Computed values

crystal & symmetry & case & functional & remark & result \\
\hline
NbSnSe4 & P-3m1, No. 164 & - & r2SCAN+D3(BJ) & - & density of states N(E) averaged over approximately EF ± 0.4 eV 0.326 states/eV per atom \\
Ru3Ir & P-3m1, No. 164 & Fe_Ir, 12.5% Fe & DFT (PBEsol) & - & density of states N(E) averaged over approximately EF ± 0.4 eV 0.860 states/eV per atom; spin polarization P close to the Fermi level 2.53 %; net spin magnetisation per cell 2.303 Bohr magnetons; maximum local spin moment 2.233 Bohr magnetons \\
delta2-molybdenum mononitride & - & - & DFT-LDA & - & density of states N(E) averaged over approximately EF ± 0.4 eV 0.725 states/eV per atom \\
VSnSe4 & - & sheet & DFT-LDA & doubtful: the average over energy may be far from the value at the Fermi level itself, and can even change the other way & density of states N(E) averaged over approximately EF ± 0.4 eV 0.501 states/eV per atom \\
Si2CGe & P3m1, No. 156 & B_C (site 2 of 2), 25% B & GFN1-xTB (tight binding) & - & density of states N(E) averaged over approximately EF ± 0.4 eV 0.156 states/eV per atom \\
ZrV2H4 & I41/a & - & optB86b-vdW & - & density of states N(E) averaged over approximately EF ± 0.4 eV 0.507 states/eV per atom \\
MnP-type FeP & Pnma & neutral C interstitial, 32-atom cell & DFT (PBEsol) & - & density of states N(E) averaged over approximately EF ± 0.4 eV 0.462 states/eV per atom; net spin magnetisation per cell 0.079 Bohr magnetons; maximum local spin moment 0.564 Bohr magnetons \\
TaMoSe4 & P-6m2 & Nb substituting for Ta, 1 in 4 & DFT-LDA & - & density of states N(E) averaged over approximately EF ± 0.4 eV 0.371 states/eV per atom \\